Computed values

B2GP-PLYP-D3(BJ)//ωB97X-D3(BJ) run on gas-phase dissociative ionization e⁻ + Ga(NEt2)3 → Ga(NEt2)2⁺ + NEt2 + 2 e⁻ (remark: not checked against measurements) finished: thermodynamic threshold (T = 0 K) = 8.79 eV
RPBE//rev-vdW-DF2 run on Hhfac adsorbed on Ir(111), Hhfac: hexafluoroacetylacetone (enol) (remark: the same calculation in rev-vdW-DF2 missed its lab check) finished: adsorption energy, with more negative values meaning stronger binding = 0.38 eV, E_f (vs. H2O(g), CH4(g), HF(g), H2(g)) = 11.71 eV
rev-vdW-DF2 run on Mo((CH3)3CN)(N(CH3)2) adsorbed on Mo(110) finished: net Bader charge of the adsorbate = -0.98 e, change in work function due to adsorption of one adsorbate per 1.12 nm² = -1.34 eV, highest harmonic vibrational frequency of the adsorbate = 2996 1/cm
PBE0-D3(BJ)//ωB97X-D3(BJ) run on dissociative ionization of gas-phase Ta(O)H by electron impact to give TaO⁺ + H + 2e⁻ (remark: not checked against measurements; a ground state's spin is unsure) finished: thermodynamic threshold (T = 0 K) = 10.46 eV
HSE06 on r²SCAN geometries run on In-Ga-Zn oxide (amorphous, 5:1:6 metal atomic ratio), H on metal at an O vacancy holding one H (charge +1) (remark: such values missed their lab check, which had only other elements; a learned potential made the glass; some sites include a lasting rearrangement of the glass) finished: ²H C_Q magnitude (mean of 12 sites) = 0.056 MHz, ²H C_Q magnitude (min. of 12 sites) = 0.036 MHz, ²H C_Q magnitude (max. of 12 sites) = 0.082 MHz, ²H NQCC (C_Q) magnitude scatter (1σ, N = 12 sites) = 0.013 MHz
scalar-relativistic ωB97M-V run on Li–Ag pair (neutral atoms, isolated), zero of energy at infinitely separated atoms, lowest electronic state obtained (remark: not checked against measurements) finished: interatomic potential at 0.35 Å = 832.7 eV, interatomic potential at 0.4 Å = 584.0 eV, interatomic potential at 0.45 Å = 420.1 eV, interatomic potential at 0.5 Å = 309.9 eV, interatomic potential at 0.6 Å = 179.9 eV, interatomic potential at 0.7 Å = 110.4 eV
TASK run on regular Si atom (as a self-trapping site) near the interface of HfO2/SiO2 on Si0.75Ge0.25(001) strained to Si, 0.9 Å into the amorphous SiO2 from interface 3, the second interface of SiO2 with HfO2, at a site bonded to 4 O (remark: one site in one model; shallow levels aren't counted) finished: stable charge state across the Si0.75Ge0.25 band gap = 0.00 e
harmonic transition-state theory on rev-vdW-DF2 run on conversion of surface-bound cyclo[CCHCHCHCHCH] to cyclo[CCCHCHCHCH] by O adatoms, with OH* as co-product, on Rh(211) (remark: this method missed its lab check on barriers) finished: log10 of the forward reaction rate per site in s⁻¹ at unit coverages and 200 °C = 1.1, log10 of the forward reaction rate per site in s⁻¹ at unit coverages and 300 °C = 3.2, log10 of the forward reaction rate per site in s⁻¹ at unit coverages and 400 °C = 4.6, log₁₀(k_−1/s⁻¹), reverse step, per site with θ = 1 for each reacting adsorbate, T = 300 °C = 3.2